At the RPBE//rev-vdW-DF2 level, CH2NH2* → CH2NH* + H* on Ru(10-15) shows a forward activation barrier from the adsorbed reactant of 1.16 eV. According to optB88-vdW//rev-vdW-DF2, Al(CH3)2F* → Al(CH3)2* + F* on the Al-terminated Al3Ti(110) surface (remark: the same calculation in rev-vdW-DF2 missed its lab check; further bonds break past the saddle) has a forward activation barrier from the adsorbed reactant of 0.63 eV and a transition-state energy referenced to the vapour-phase reactant of -0.69 eV. According to rev-vdW-DF2, the reaction CH2CHCH* → CHCHCH* + H* on Si-terminated PtSi(011) (axes b < a < c) (remark: this method missed its lab check; the barrier may be too low, as DFT didn't follow the whole path) has a forward activation barrier from the adsorbed reactant of 1.55 eV. According to RPBE//rev-vdW-DF2, the reaction CH2C(CH2)N* → CH2C(CH)N* + H* on Si-terminated TaSi2(10-12) (remark: the surface itself rearranges) has a forward activation barrier from the adsorbed reactant of 1.11 eV.